With r2SCAN+rVV10//rev-vdW-DF2, we obtain for adsorbed SiH$_{2}$I on the Ni/Si-terminated (111) surface of NiSi at a cyclopentadienyl precoverage of 1.9 nm⁻² (in-plane cell area 1.54 nm²) (remark: the same calculation in rev-vdW-DF2 missed its lab check on clean surfaces; the clean surface's cell may differ in width) a coverage-induced change in adsorption energy from the clean surface (positive if weaker) of -0.08 eV. Calculations on a substitutional boron impurity at the tin site (B$_{Sn}$) in rutile tin dioxide [P4$_{2}$/mnm, No. 136] (q = -1, B relaxed off-site to a vacancy–interstitial-like geometry, no electron–phonon scattering, defect density 1e20 cm⁻³, isotropic average) with HSE06 (partly with r2SCAN force constants) + T-matrix and Boltzmann transport (remark: the same calculation in r2SCAN missed its lab check on dopants that give free carriers; the defect's scattering is probably a little low) yield a lattice contribution to the thermal conductivity at 200 K of 38.2 W m⁻¹ K⁻¹, a lattice contribution to the thermal conductivity at 400 K of 21.8 W m⁻¹ K⁻¹ and a lattice contribution to the thermal conductivity at 600 K of 15.5 W m⁻¹ K⁻¹. Calculations on an O atom (bonded to 3 Si of the surface) of reacted O3 (split into 2 × O (on Si) and O (on Co and Si)) on bare CoSi2(111), ending in a Si-Co-Si trilayer (coverage 0.91 per nm²) with r2SCAN+rVV10 (remark: other products may be lower) yield a shortest O(adsorbate)–Si(surface) bond length of 1.77 angstrom, a length of the longest bond from oxygen to surface silicon of 1.81 angstrom and a Δz above the uppermost heavy atom of the adsorbate-free surface of -1.4 angstrom. Calculations on a free-standing 0.73 nm thick (11-20) film of WC [P-6m2] (5 atomic layers, 300 K, current along [0001]) with PBEsol + non-self-consistent spin-orbit coupling on rescaled r2SCAN geometries (remark: not checked against measurements; functionals differ widely on its moments) yield a width-normalized ballistic conductance of 5.59 G₀/nm, a ballistic conductance per unit area of 0.597 ×10¹⁵ S/m², a ratio of ballistic conductance per cross-sectional area to that of the bulk of 2.50 and a bulk-normalized conductivity (CRTA, same τ as bulk) of 1.70. Calculations on an O atom (bonded to 3 In and 1 Zn; 3.02 Å from the defect) at an O vacancy (charge +2; the missing O was bonded to 2 In and 2 Ga; nearest metals In at 2.2 Å, In at 2.5 Å, Ga at 2.5 Å, Ga at 2.6 Å and In at 3.0 Å) in a-In–Ga–Zn–O with cation ratio In:Ga:Zn = 2:1:1 with HSE06 on r2SCAN geometries (remark: such values missed their lab check; a learned potential made the glass; includes a lasting rearrangement of the glass) yield a ¹⁷O C_Q of -2.65 MHz. Calculations on the ligand-exchange pathway from SiBr$_{4}$ + SiH$_{2}$Cl$_{2}$ to SiBr$_{3}$Cl + SiH$_{2}$BrCl in the gas phase with PW6B95-D3(BJ)//ωB97X-D3(BJ) (remark: not checked against measurements) yield an enthalpy barrier at 298 K with respect to the free reactants on the singlet potential energy surface of 171.2 kJ mol⁻¹. With RPBE//r2SCAN+rVV10, we obtain for the reaction Hthd → thd* + H* (by O-H scission; Hthd = 2,2,6,6-tetramethyl-3,5-heptanedione (enol)) on clean (110) surface of tungsten (A = 1.48 nm² per cell) (remark: not checked against measurements) a reaction energy to the adsorbed products relative to the separated reactants (annealed surface) of -1.15 eV. With optB88-vdW//rev-vdW-DF2, we obtain for the reaction SiCl3* → SiCl2* + Cl* on Si-terminated tetragonal MoSi2(112) (remark: not checked against measurements) a reaction energy at infinite separation of the adsorbed species of -0.26 eV.